First-principles data

Nb2Ru3In2 (R-3m) was studied in r²SCAN, where its Nb 4d electron count per atom (filled states) equals 4.0, its normalized first moment of the occupied Nb 4d projected density of states about E<sub>F</sub> equals -2.98 eV, its Ru 4d electron count per atom (filled states) equals 7.3, its normalized first moment of the occupied Ru 4d projected density of states about E<sub>F</sub> equals -2.62 eV, its In 5s electron count per atom (filled states) equals 1.0 and its normalized first moment of the occupied In 5s projected density of states about E<sub>F</sub> equals -6.25 eV.